Simulation summary

Calculations on the diamond(110)/ZrAg interface with DFT (r2SCAN) yield an interface energy of 3.11 J m-2.
With DFT (r2SCAN), we obtain for the AlN(000-1)/ErBi interface an interface energy of 1.06 J m-2.
Calculations on the InGaP2(110)/Hf5Ge3 interface with DFT (r2SCAN) yield an interface energy of 0.10 J m-2.
With DFT (r2SCAN), we obtain for the AlN(000-1)/Mo2B interface an interface energy of 2.98 J m-2.
Calculations on the α-Ga2O3(0001)/PtSn interface with DFT (r2SCAN) yield an interface energy of 1.27 J m-2.
With DFT (r2SCAN), we obtain for RhIn on CdS(10-10) an interface energy of 0.74 J m-2.
With DFT (r2SCAN), we obtain for the Ge(001)/MoP interface an interface energy of 1.23 J m-2.
Calculations on Er on ZnTe(001) with DFT (r2SCAN) yield an interface energy of -1.71 J m-2.
Calculations on the GaP(001)/LaSi2 interface with DFT (r2SCAN) yield an interface energy of 0.15 J m-2.
With DFT (r2SCAN), we obtain for ZrSi2 on Ga2AsP(110) an interface energy of 0.64 J m-2.
Calculations on the AlAs(001)/ScP interface with DFT (r2SCAN) yield an interface energy of 0.98 J m-2.
Calculations on the 4H-SiC(0001)/Ru interface with DFT (r2SCAN) yield an interface energy of 1.24 J m-2.
With DFT (r2SCAN), we obtain for the ZnTe(001)/YAu interface an interface energy of -0.30 J m-2.
With DFT (r2SCAN), we obtain for the c-BN(110)/Ca5Ge3 interface an interface energy of 2.45 J m-2.
With DFT (r2SCAN), we obtain for Ga on CdTe(001) an interface energy of 0.40 J m-2.
Calculations on the β-Ga2O3(001)/Ca2In interface with DFT (r2SCAN) yield an interface energy of -3.22 J m-2.